Calculated properties

Crystal	Space group	System	Functional	Remark	Result
Sc2NbO5	P21/c, #14	-	r2SCAN	-	volume 11.7 Å³ per atom
Au2MoS4	C2/m, #12	compare: mixture	BEEF-vdW	relaxed again to a c axis 7% longer than its try's	formation energy in BEEF-vdW -0.364 eV per atom; spread of the formation energy over BEEF-vdW's ensemble 0.078 eV per atom; spread of the energy above the mixture of its competing phases 21 meV per atom; share of the ensemble in which it lies below the mixture of its competing phases 2 %
SrSc2O2	P4/mmm, #123	-	r2SCAN	-	volume 22.6 Å³ per atom
Mo3N4	R-3m	-	r2SCAN	-	density 8.38 g/cm³; energy above competing phases 108 meV/atom; cohesive energy 5.60 eV/atom; states at Fermi level 0.24 per eV per atom
CaFeGe	P4/nmm, #129	-	r2SCAN	-	bulk modulus 63 GPa
Ba3Sn3N4	P21, #4	-	r2SCAN	-	formation energy -0.58 eV per atom
Y2SbO5	P21/c	-	r²SCAN+rVV10	-	volume 13.6 Å³ per atom
Sc16RuGa6Al9	I4/mmm, #139	-	r2SCAN	-	bulk modulus 87 GPa
Li23PdTe12	P-4m2	-	r2SCAN	-	density 3.64 g/cm³; energy above competing phases 28 meV/atom; cohesive energy 3.01 eV/atom; states at Fermi level 0.12 per eV per atom
Ba2CuTe3	P1, #1	-	r2SCAN	-	volume 36.9 Å³ per atom
RhNbO4	P-421m, #113	-	r2SCAN	-	formation energy -2.09 eV per atom
Ta2NiH3	Cc, #9	compare: mixture	PBEsol against the same mixture relaxed again	-	energy in PBEsol above the mixture of its competing phases 5 meV per atom